Computed values

Calculations on a gain peak (mostly the umbrella of CH3 bonded to two Rh) in the infrared difference spectrum (after less before, reacting groups only, field normal to the surface, 20 cm-1 line width) of the step OMe* → O* + CH3* (earlier: OMe is adsorbed alone) on uncovered (111) face of rhodium (in-plane cell area of 1.0 nm²) with r2SCAN+rVV10 (remark: such values missed their lab check in r2SCAN+rVV10; the product may have lower forms) yield an ω<sub>harm</sub> of 1271 cm⁻¹.
Calculations on an O atom (bonded to 1 In and 2 Ga; to 2 In and 2 Ga without the defect; 2.68 Å from the defect) at an O vacancy holding one H (charge +1; as H on metal; the missing O was bonded to 2 In and 2 Ga; nearest metals Ga at 1.8 Å, In at 2.2 Å, Ga at 2.3 Å, In at 2.4 Å and Ga at 3.4 Å) in amorphous In-Ga oxide (In:Ga = 2:1) with r²SCAN (remark: not checked against measurements; a learned potential made the glass; the structure isn't a minimum in HSE06; without the cell's charged background, about 0.2 eV higher per unit of positive charge; with the core hole its sign may differ) yield an initial-state O 1s binding energy relative to the average for oxygen in the defect-free film of 0.19 eV and an O 1s binding energy shift in the initial-state approximation, relative to the same atom without the defect of 0.17 eV.
With r2SCAN on r2SCAN+rVV10 geometries, we obtain for an F atom (in CF; bonded to C) of reacted CF2 (split into CHFO (with OH from the slab, on Zr) and F (on Zr)) on hydroxylated monoclinic ZrO2(-111), with 4.5 bridging OH per nm² (coverage 0.75 per nm²) (remark: other products may be lower) a Bader atomic charge q(F) in the electronic ground state of -0.68 e.
With HSE06, we obtain for the Zn–Cr complex (Zn<sub>Si</sub>–Cr<sub>i</sub>) in diamond cubic Si in Fd-3m, cubic (charge -1, spin 5/2, about C3v symmetry, nucleus: Si with 4 Si at 2.36 to 2.41 Å and 1 Cr at 2.77 Å, 2.77 Å from the atom with the most spin, mean of 3 alike) (remark: the isotropic part lacks core polarization) a ²⁹Si Fermi contact term of 1.50 MHz and a silicon-29 dipolar hyperfine coupling constant (A∥ − A<sub>iso</sub>)/2 of -1.27 MHz.
Calculations on a random distribution of Cu on the Si sublattice of NiSi<sub>2</sub> in Fm-3m, cubic (Si-site fraction 9%, overall site fraction 5.8/100) with PBEsol yield a DOS at E<sub>F</sub> of 0.21 states/(eV atom).
Calculations on the reaction Ta((CH3)3CN)(HN(CH3)2)(N(CH3)2)(NH)* → Ta((CH3)3CN)(N(CH3)2)(NH)* + HN(CH3)2* on N-terminated ε-TaN(10-11) with RPBE//rev-vdW-DF2 (remark: this method puts whole depositions too far uphill) yield a reaction energy with each species adsorbed separately of -1.35 eV.
With LAK on r2SCAN geometries, we obtain for an O atom (bonded to 1 In and 2 Ga at 1.85 to 2.19 Å) in amorphous ternary oxide containing indium and gallium in a mole ratio of 1 to 1 (pristine, quenched model 5) (remark: such values missed their lab check; a learned potential made the glass) a ¹⁷O QCC (C_Q) of 4.98 MHz.
Calculations on the reaction Ga* + 3 F* + 3 HBr(g) → Ga vacancy + GaBr3(g) + 3 HF(g) at a top Ga atom (originally bonded to 5 F) on GaF3(01-12) at its fivefold site (2.01 nm² cell) with r2SCAN+rVV10 (remark: this method missed its lab check on which materials etch) yield a net reaction energy per atom removed of 3.19 eV.
With ωB97X-D3(BJ), we obtain for the activated complex in the gas-phase protolytic reaction between Ta(NH<sub>2</sub>)Cl<sub>4</sub> and NH<sub>3</sub> that yields Ta(NH<sub>2</sub>)<sub>2</sub>Cl<sub>3</sub> and HCl (on the singlet potential energy surface) a length of the developing hydrogen–chlorine bond of 1.33 Å and a Mayer bond order of the incipient H···Cl bond of 0.84.
Calculations on Ru in an interstitial position (Ru<sub>i</sub>) in zinc-blende CdTe (at the chemical-potential limit giving the lowest formation energy, Δμ(Ru) = 0 eV (elemental reference)) with r2SCAN+rVV10 with HSE06 band edges (remark: a lower state may be missing; not checked against measurements) yield a formation energy in the +3 charge state with the Fermi level at the valence band maximum of 2.32 eV, a formation energy in the +2 charge state with the Fermi level at the valence band maximum of 2.06 eV, a formation energy in the +1 charge state with the Fermi level at the valence band maximum of 2.37 eV, a formation energy in the 0 charge state with the Fermi level at the valence band maximum of 3.48 eV, a formation energy in the -1 charge state with the Fermi level at the valence band maximum of 5.24 eV and a formation energy in the -2 charge state with the Fermi level at the valence band maximum of 7.43 eV.
With HSE06 on r2SCAN geometries, we obtain for an In atom (with a share of the trapped electrons; neighbours O at 2.16, 2.18, 2.25, 2.44 and 2.52 Å; nearest metal In at 3.24 Å; 2.05 Å from the defect) at an O vacancy (charge 0; the missing O was bonded to 4 In; nearest metals In at 1.8 Å, In at 2.0 Å, In at 2.4 Å, In at 2.6 Å and In at 3.3 Å) in amorphous ternary oxide containing indium and gallium in a mole ratio of 3 to 1 (remark: such values missed their lab check, which had only other elements; a learned potential made the glass; it may ionize in a larger cell) a ¹¹⁵In C_Q of 298 MHz and an electric field gradient asymmetry parameter of 0.18.
With HSE06, we obtain for oxygen vacancy near the a-La<sub>2</sub>O<sub>3</sub>/a-SiO<sub>2</sub> interface (layer: amorphous SiO<sub>2</sub>, distance from interface 1: 0.3 Å, bonded atoms: 2 La + 1 Si) (remark: one site in one model) a net spin magnetic moment in charge state +2 of 0.00 Bohr magnetons and a shortest Si-La internuclear distance across the vacancy with the defect in charge state +2 of 3.96 Å.
With ωB97X-D3(BJ), we obtain for the product complex of the gas-phase protolysis WCl4F + HF → WCl3F2 + HCl (doublet) a W-Cl bond length (bond that breaks during the reaction) of 2.68 Å, a Mayer bond order of the reaction's scissile W–Cl bond of 0.35, a H-F bond length (bond that breaks during the reaction) of 3.26 Å, a Mayer bond order of the reaction's scissile H–F bond of 0.00, a W-F bond distance (bond that forms during the reaction) of 1.83 Å and a W-F MBO (bond formed on reaction) of 1.09.
With HSE06, we obtain for V_O with added N near the a-SiO<sub>2</sub>/a-InGaZnO<sub>4</sub> interface (2.2 Å into the a-InGaZnO<sub>4</sub> from interface 2) (remark: one site in one model; the passivant doesn't stay bonded at the defect; this method missed its lab check) an isotropic 14N hyperfine splitting constant of the atom bearing the most spin density, in the +4 charge state of 18.9 MHz.
With r2SCAN+rVV10, we obtain for a shorted FeCAP made of (001)-oriented Pca21 HfO<sub>2</sub> and W(110) electrodes (8 cation planes thick, bcc W strained to fit the film, abrupt single-domain model, polarization counted from cubic fluorite, with 1/2 O removed for each outermost cation at its top interface, polarized toward the top interface, at the interface that the polarization points toward) (remark: not checked against measurements; the film reconstructed here) an areal density of O(film)–W(electrode) contacts of 5.1 per nm², a shortest distance from a film oxygen atom to an electrode tungsten atom of 2.15 Å, an interatomic distance averaged over O(film)···W(electrode) contacts of 2.20 Å, an areal density of Hf(film)–W(electrode) contacts of 33.1 per nm², a shortest distance from a film hafnium atom to an electrode tungsten atom of 2.70 Å and an interatomic distance averaged over Hf(film)···W(electrode) contacts of 3.26 Å.
Calculations on a Ta atom (in C10H30N5Ta; bonded to 5 N, and to O of the surface) of reacted Ta(NMe2)5 (split into C8H24N4Ta (on Hf and O) and C2H6N (on Hf)) on pristine (001) facet of m-HfO<sub>2</sub> (areal coverage of 0.95 per square nanometer) with PBEsol ΔSCF on r2SCAN+rVV10 geometries (remark: its lab check passed, but had no case like this; the surface is metastable, as it has a lower form; includes a rearrangement of the slab; its calibration, in a metal, may not carry over; other products may be lower; less sure for a transition metal in a compound) yield a Ta 4f7/2 binding energy (referenced to the vacuum level of the adsorbate-free surface, calibrated to one measured line) of 30.19 eV.